Simulation summary

Task: estimate the HSE06-D3(BJ)//r2SCAN+rVV10 result for the reaction ZrCp(NMe2)3 → ZrC11H23N3* (in which the surface's N-Si bond parts; ZrCp(NMe2)3 = (cyclopentadienyl)tris(dimethylamido)zirconium) on amorphous Si3N4 with surface densities of 4.3 NH2 and 4.3 NH per nm² (1.16 nm² of surface per supercell) (remark: r2SCAN+rVV10 missed its lab check on barriers; its edge-sharing tetrahedra may be unusually reactive; one patch of a glass that a learned potential made; the slab has a lower form).
Answer: activation barrier relative to the adsorbed state 1.66 eV and transition-state energy relative to the separated reactants 0.43 eV

Task: estimate the HSE06-D3(BJ)//r2SCAN+rVV10 result for the reaction CH3(g) + H* → CH4(g) (abstraction by a radical) at a surface C atom at a step's edge on hydrogen-covered (0001) face of 4H-SiC with bilayer-high surface steps (slab model with a 2.62 nm² lateral cell) (remark: r2SCAN+rVV10 missed its lab check on barriers).
Answer: Ea from the adsorbed state 0.45 eV, transition-state energy relative to the separated reactants 0.26 eV, ΔE‡_rev (adsorbed products) 0.70 eV and Ea,overall incl. desorption (largest energy increase from any state to a later one) 0.45 eV

Q: What does r2SCAN+rVV10 give for the etch step (*O)3SiF + HCl(g) + H2O(g) → (*O)2SiClF + *OH + H2O(g) (HCl breaking the Si-O back bond, with H2O as the proton's relay) on α-cristobalite SiO2(101) with 4.9 single silanols per nm² (1.63 nm² cell) (remark: this method missed its lab check on barriers; a lower adsorbed state, with the proton already passed, may exist)?
A: The Ea (from the adsorbed state) is 1.58 eV.

Q: What does rev-vdW-DF2//r2SCAN+rVV10 give for the reaction H* + H* → H2(g) (recombinative desorption) at two neighbouring top atoms (Si-H and Ge-H) on H-covered Si(111) (slab model with a 1.15 nm² lateral cell) (remark: r2SCAN+rVV10 missed its lab check on barriers)?
A: The activation energy is 1.88 eV, the ΔE‡_rev (adsorbed products) is -0.04 eV and the Ea,overall incl. desorption (largest energy increase from any state to a later one) is 1.97 eV.

Task: estimate the optB88-vdW//r2SCAN+rVV10 result for the reaction benzaldehyde → C7H5O* + H* (by C-H scission) on clean Ru(0001) (1.01 nm² of surface per supercell) (remark: r2SCAN+rVV10 missed its lab check on barriers).
Answer: activation barrier relative to the adsorbed state 0.54 eV and transition-state energy relative to the separated reactants -2.53 eV

Q: What does r2SCAN on r2SCAN+rVV10 geometries give for the reaction Si-O + HF → Si-F + H-O of one molecule with one Si-O bond in borophosphosilicate glass with three B and two P to 14 Si (modelled as Si28B6P4O75) (at the bond with the lowest transition state found) (remark: barely checked against measurements; the glass is a bond-switching model; probably about 0.2 eV too low, to judge by coupled cluster on molecules)?
A: The activation barrier ΔE‡ referenced to the molecule's most stable precursor state at the bond is 0.89 eV.

Q: What does r2SCAN+rVV10 give for the reaction Cl* + H* → HCl(g) (recombinative desorption) at neighbouring atoms of two dimers in one row (Si-Cl and Si-H) on otherwise clean Si(001)-2×1, strained by +3.0% in its plane (2.51 nm² cell) (remark: this method missed its lab check on barriers; a bare dimer is flat rather than buckled in some state; a lower path may exist; on this stretched face a flat dimer may be lower; the saddle may be that of another motion)?
A: The activation energy is 2.60 eV, the ΔE‡_rev (adsorbed products) is 0.05 eV and the Ea,overall incl. desorption (largest energy increase from any state to a later one) is 2.87 eV.

Task: estimate the rev-vdW-DF2//r2SCAN+rVV10 result for the reaction RuCp2 → C10H9Ru* + H* (by C-H scission, and then H2O leaves to the gas, taking the surface's OH with it; RuCp2 = bis(cyclopentadienyl)ruthenium) on native cobalt oxide, modelled as wurtzite CoO(0001) with 5.7 bridging OH/nm² (1.40 nm² of surface per supercell) (remark: r2SCAN+rVV10 missed its lab check on barriers; a higher saddle may lie on the way; an unconfirmed saddle; this method nearly closes the oxide's gap).
Answer: activation barrier relative to the adsorbed state 0.67 eV and transition-state energy relative to the separated reactants 0.11 eV

Q: What does rev-vdW-DF2//r2SCAN+rVV10 give for the reaction O-H* + O-Hf(OMe)3* → (O)2Hf(OMe)2* + MeOH (later ligand exchange; following O-H* + Hf(OMe)4 → O-Hf(OMe)3* + MeOH; the grafted Hf is bonded to two O of the surface) on hydroxylated monoclinic HfO2(-111), with 2.3 terminal OH and 2.3 bridging OH per nm² (1.31 nm² cell) (remark: r2SCAN+rVV10 missed its lab check on barriers)?
A: The activation energy is 1.76 eV, the ΔE‡_rev (adsorbed products) is 0.00 eV and the Ea,overall incl. desorption (largest energy increase from any state to a later one) is 3.27 eV.

Task: estimate the RPBE//r2SCAN+rVV10 result for the reaction SiMe3(NMe2) → SiMe3* + NMe2* (dissociative adsorption) on bare TiN(100) (1.16 nm² cell) (remark: r2SCAN+rVV10 missed its lab check on barriers; a lower path may exist; its electronic state is in doubt).
Answer: Ea from the adsorbed state 1.52 eV, transition-state energy relative to the separated reactants 2.20 eV, reverse barrier 0.42 eV and overall energy barrier (largest rise from any state to a later one) 2.20 eV

Task: estimate the RPBE//r2SCAN+rVV10 result for the ligand transfer F* + Hhfac → hfac* + HF, which hands hfac to a top Al atom (originally bonded to 2 O and 2 F) on fluorinated alpha-Al2O3(0001), 10.2 F/nm² (periodic surface cell, 1.37 nm² in area) (remark: r2SCAN+rVV10 missed its lab check on barriers; the starting site has a lower form).
Answer: Ea from the adsorbed state 1.01 eV, transition-state energy relative to the separated reactants 1.12 eV, barrier for the reverse step, starting from the adsorbed products 0.20 eV and Ea,overall (largest rise from any state to a later one, incl. desorption) 1.12 eV

Q: What does HSE06-D3(BJ)//r2SCAN+rVV10 give for the reaction Sc (adatom) + Al (top layer) → Sc (top layer) + Al (adatom) (an adatom's exchange into the top layer) on adsorbate-free AlN(10-10) (slab model with a 1.23 nm² lateral cell) (remark: not checked against measurements)?
A: The activation energy is 1.56 eV and the reverse barrier is 1.96 eV.

Q: What does rev-vdW-DF2//r2SCAN+rVV10 give for the reaction GeCl4 → GeCl3* + Cl* on Ge(100)-(2×1), with one H on each dimer atom (1.28 nm² cell) (remark: r2SCAN+rVV10 missed its lab check on barriers; from a constrained structure, not a true saddle)?
A: The activation barrier relative to the adsorbed state is 0.86 eV and the transition-state energy relative to the separated reactants is 0.54 eV.

Task: estimate the RPBE//r2SCAN+rVV10 result for the reaction SiH2* → SiH* + H* (further dissociation; following SiH4 → SiH3* + H* and then SiH3* → SiH2* + H*; the grafted Si is bonded to four Mo of the surface) on clean Mo(110) (slab model with a 1.12 nm² lateral cell) (remark: not checked against measurements).
Answer: activation energy 0.03 eV and reverse barrier 0.16 eV

Task: estimate the r2SCAN+rVV10 result for the reaction hexyne → C6H9* + H* (by C-H scission; hexyne = 3-hexyne) on clean Pt(111) (1.07 nm² of surface per supercell) (remark: this method missed its lab check on barriers; its electronic state is in doubt).
Answer: activation barrier relative to the adsorbed state 0.84 eV and transition-state energy relative to the separated reactants -2.42 eV

Q: What does HSE06-D3(BJ)//r2SCAN+rVV10 give for the reaction O-H* + MoCp2H2 → O-MoH2(C5H5)* + CpH (with that O pulled off the surface; MoCp2H2 = bis(cyclopentadienyl)dihydridomolybdenum) on Cu2O(100) with 5.6 bridging OH per nm² (a model of copper's native oxide) (1.43 nm² cell) (remark: r2SCAN+rVV10 missed its lab check on barriers; its electronic state is in doubt)?
A: The activation barrier relative to the adsorbed state is 2.20 eV and the transition-state energy relative to the separated reactants is 1.01 eV.